Computed values

Within GGA-PBEsol, a B substitutional on Ga (site 2 of 7) in Al1 Ga7 P8 [Cm] (14.3% B-doped) is found to have a theoretical maximum gap around the Fermi energy of 0.387 eV and a theoretical gap between the highest occupied and lowest unoccupied levels of 0.387 eV.

Within HSE, a (100) thin film of Pd2 Zn2 Zr1 (slab thickness of about 11 Å, indexed in the ordered cell, Pd atoms nearest the surface replaced with Pt) is found to have a DOS within ~0.2 eV of E_F of 0.557 states/eV per atom.

Within HSE, the Au2 Y3 Zn1 (110) surface [P4/mmm] (thickness t = 5.0 Å) is found to have a vacuum work function of 3.41 eV.

Within SevenNet-0 (machine-learned potential), the (101) surface of Y2CoAl4Ge2 [I4/mmm] (8.0 Å film) is found to have an E_surf of 1.09 J/m².

Within HSE12, the Au1 Cu1 La2 (100) surface [Pmn21] (thickness t = 9.3 Å) (remark: doubtful: it includes the strain energy of another functional's geometry) is found to have an E_surf of 0.97 J/m².

Within r2SCAN+SOC, a neutral Sc-on-La antisite defect in Ag1 Ga1 La1 Sc1 [F-43m] (pure-element reservoirs, 32-atom supercell) is found to have a ΔE_f of -0.20 eV.

Br12 C1 Sc7 [R3] was studied in r²SCAN (remark: doubtful: a missing or small moment may come from starting with too little spin, or none), where its DOS within ~0.4 eV of E_F equals 0.388 states/eV per atom.

Within GGA-PBEsol, the F6 Mo1 Na1 (001) surface [Fm-3m] (thickness t = 12.5 Å) is found to have a magnetic moment per atom of 0.12 μ_B/atom.

Ni1 Pt1 Sb4 [P2/m] was studied in r²SCAN, where its theoretical energy gap equals 0.00 eV.

The (110) surface of CuSnSb [F-43m] (6.9 Å film) was studied in r²SCAN, where its E_surf equals 0.40 J/m².

Within HSE, the Cl4 Fe1 Li1 (100) surface [I-4] (thickness t = 8.4 Å) is found to have a magnetic moment per atom of 0.83 μ_B/atom.

Within HSE, a Mo substitutional on vanadium in C4 Nb1 Ta6 V1 [P3m1] (site fraction 1/4) is found to have a theoretical gap between the highest occupied and lowest unoccupied levels of 0.000 eV.